1. Cu2Ag3Al intermetallic (No. 10): DFT-LDA (remark: doubtful: it includes the strain energy of another functional's geometry) alloy formation enthalpy from the P2/m parent compounds Cu5Al and Ag5Al 71.21 meV per atom